Ti4CN3 (space group R-3m)
functional: optB88-vdW
density of states within about 0.4 eV of the Fermi level: 0.378 states/eV per atom